DFT results

We ran DFT (r2SCAN) on InAlP2 (space group Cm) and found that its directionally averaged hole effective mass (harmonic mean) is 0.366 mₑ. When Li2TaNbO6 (space group C2, #5) is calculated with DFT (PBE), the V/N is 12 Å³/atom. We ran PET-OMat-S (machine-learned potential) on TaNbN2 (space group P-6m2, #187) and found that its elastic stiffness constant C44 is 183.7 GPa, its Poisson's ratio (Voigt–Reuss–Hill average) is 0.276, its longitudinal acoustic velocity (polycrystalline average) is 7.057 km s⁻¹, its transverse wave speed cT in a polycrystalline solid is 3.925 km s⁻¹ and its θD from elastic constants is 588.1 K. We ran DFT (r2SCAN) on TiP-type HfP (space group P63/mmc) and found that its cell length a is 3.664 Å and its c-axis length is 12.36 Å. As measured, it has a = 3.65, c = 12.38 Å (TiAs type, 298 K). We ran DFT (PBEsol) on the (1 0 0) surface plane of Hg2In (space group I4/mmm, #139) (film thickness 9.2 Å) and found that its specific surface energy is 0.4 J m-2. When a two-dimensional (2D) nanosheet of 1T-tantalum disulfide (4-layer stack) is calculated with rev-vdW-DF2, the DOS within ~0.2 eV of EF is 0.501 states/eV per atom. We ran HSE06@PBE on the (010) surface of Ta2O5 (space group Cmmm) (6.6 Å film) and found that its calculated band-gap energy is 3.7 eV. Experiment gives bulk Ta2O5 (phase not stated) a band gap of 3.85 eV (crystalline). When the (1 0 0) surface plane of SnGeO4 (space group Pmn21, #31) (film thickness 6.2 Å) is calculated with DFT (PBE), the VBM depth below vacuum is 7.6 eV.